DFT results

BaPb in Cmcm | r²SCAN | Bader volume averaged over Ba sites: 33.5 Å3 | Bader volume averaged over Pb sites: 50.0 Å3
Zn(H2PO2)2·H2O in P2_1/c, no. 14 | r²SCAN | Bader volume averaged over Zn sites: 8.7 Å3 | Bader volume averaged over H sites: 7.4 Å3 | Bader volume averaged over P sites: 4.8 Å3 | Bader volume averaged over O sites: 16.2 Å3